Calculated properties

r²SCAN gives O on P's site next to Si on Ga's site in zinc-blende GaP [F-43m] (charge 0) (remark: such values missed their lab check, which had only other elements; one k-point can split like atoms by about 0.3 eV) a Ga 2p XPS binding energy shift from the pristine host (initial-state approximation, one atom 2.4 Å away from the defect center) of 0.48 eV, a Ga 2p binding-energy shift from the defect-free crystal in the initial-state approximation (average of 2 atoms 2.8 Å from the defect center) of 0.27 eV, an initial-state P 2p core-level binding energy shift relative to the pristine crystal, averaged over 2 atoms at 3.0 Å from the defect center (lower value of 2 inequivalent site types at that distance) of 0.23 eV, an initial-state P 2p core-level binding energy shift relative to the pristine crystal for an atom 3.0 Å from the defect center (higher value of 2 inequivalent site types at that distance) of 0.40 eV, a P 2p binding-energy shift from the defect-free crystal in the initial-state approximation (average of 4 atoms 3.7 Å from the defect center) of 0.00 eV and a Ga 2p binding-energy shift from the defect-free crystal in the initial-state approximation (average of 2 atoms 3.9 Å from the defect center) of 0.04 eV.
r²SCAN gives the arsenic–zinc complex (As_Ga–Zn_Ga) in gallium(III) arsenide (charge state +1) (remark: such values missed their lab check, which had only other elements; one k-point can split like atoms by about 0.3 eV) a Ga 2p binding-energy shift from the defect-free crystal in the initial-state approximation (average of 4 atoms 3.5 Å from the defect center) of 0.26 eV, an initial-state Ga 2p core-level binding energy shift relative to the pristine crystal, averaged over 2 atoms at 5.3 Å from the defect center (lower value of 2 inequivalent site types at that distance) of 0.02 eV, an initial-state Ga 2p core-level binding energy shift relative to the pristine crystal, averaged over 3 atoms at 5.3 Å from the defect center (higher value of 2 inequivalent site types at that distance) of 0.36 eV and a Ga 2p XPS binding energy shift from the pristine host (initial-state approximation, one atom 6.0 Å away from the defect center) of 0.05 eV.
r²SCAN predicts that As on N's site next to Ge on Ga's site in wurtzite GaN [P63mc] (charge +1) (remark: such values missed their lab check, which had only other elements) has a Ga 2p binding-energy shift from the defect-free crystal in the initial-state approximation (average of 3 atoms 2.8 Å from the defect center) of 0.55 eV, a Ga 2p XPS binding energy shift from the pristine host (initial-state approximation, one atom 3.0 Å away from the defect center) of 0.63 eV, a Ga 2p binding-energy shift from the defect-free crystal in the initial-state approximation (average of 4 atoms 3.3 Å from the defect center) of 0.52 eV, a Ga 2p binding-energy shift from the defect-free crystal in the initial-state approximation (average of 2 atoms 3.8 Å from the defect center) of 0.46 eV and a Ga 2p binding-energy shift from the defect-free crystal in the initial-state approximation (average of 2 atoms 4.0 Å from the defect center) of 0.42 eV.
r²SCAN predicts that the aluminum–zinc complex (Al_Ga–Zn_Ga) in β-gallium(III) oxide (charge state -1, at the Ga site coordinated by 6 O at 1.94–2.07 Å) (remark: such values missed their lab check, which had only other elements) has a Ga 2p XPS binding energy shift from the pristine host (initial-state approximation, one atom 2.7 Å away from the defect center) of -0.44 eV, a Ga 2p XPS binding energy shift from the pristine host (initial-state approximation, one atom 4.1 Å away from the defect center) of -0.28 eV, an initial-state Ga 2p BE shift vs. pristine bulk (one atom at 4.5 Å from the defect center, lower-valued of 2 distinct environments there) of -0.49 eV and an initial-state Ga 2p core-level binding energy shift relative to the pristine crystal for an atom 4.5 Å from the defect center (higher value of 2 inequivalent site types at that distance) of -0.25 eV.